| crystal | space group | functional | remark | result |
|---|---|---|---|---|
| La<sub>2</sub>Ir<sub>4</sub>AlSn<sub>3</sub> | P-4m2 | r2SCAN | - | EFG V<sub>zz</sub> (La) 4.46 ×10²¹ V/m²; La quadrupolar asymmetry parameter η<sub>Q</sub> 0.08; magnitude of C<sub>Q</sub>(La) 22.2 MHz; highest La NQR frequency 4.75 MHz; EFG V<sub>zz</sub> (Al) -0.65 ×10²¹ V/m²; Al quadrupolar asymmetry parameter η<sub>Q</sub> 0.00 |
| As2O3 | C2 | r2SCAN+rVV10 | - | effective electron mass in the b direction 0.68 m₀; electron effective mass m<sub>e</sub>* at 9° from c 1.4 m₀; electron eff. mass (9° off the (100) normal) 3.4 m₀ |
| RaSi(PO<sub>4</sub>)<sub>2</sub> | C2/m | r2SCAN shifted to the HSE06 gap | - | 589 nm refractive index along an indicatrix axis inclined at 9° to a 1.64; b-axis refractive index at 589 nm 1.65; RI at 589 nm (close to the ab-plane normal) 1.67 |
| PdS<sub>2</sub> | C2/m | r2SCAN+rVV10 | - | Pd 4d orbital occupancy per atom 8.9; VBM-referenced center of mass of the occupied Pd 4d partial DOS -3.26 eV; S 3p orbital occupancy per atom 4.3; VBM-referenced center of mass of the occupied S 3p partial DOS -4.63 eV |
| Tb<sub>4</sub>PdGa<sub>12</sub> | Im-3m | r2SCAN | metallic, and in good metals electrons carry most of the heat | K/μ 1.45; longitudinal speed of sound 4.48 km s⁻¹; transverse sound velocity 2.69 km s⁻¹; average sound velocity 2.97 km s⁻¹; Debye temperature (Θ<sub>D</sub>) 334 K; κ<sub>L</sub>,min 0.78 W/mK |
| Ca<sub>3</sub>Ag<sub>6</sub>In<sub>5</sub> | Immm | r2SCAN | - | average Bader volume of Ca 15.4 Å³; average Bader volume of Ag 23.7 Å³; average Bader volume of In 26.8 Å³ |
| UHO | F-43m | r2SCAN | - | closest U–H contact distance 2.37 Å; closest U–O contact distance 2.37 Å |
| C11H6Fe3N2O8S2 | P-1 | r2SCAN+rVV10 | - | energy above the convex hull 284 meV/atom; cohesive energy of the solid 5.25 eV per atom; mass per unit volume 2.10 g cm⁻³ |